Na<sub>2</sub>UTiO<sub>6</sub> in R3, #146 by HSEsol => magnetic moment 0.00 μB per atom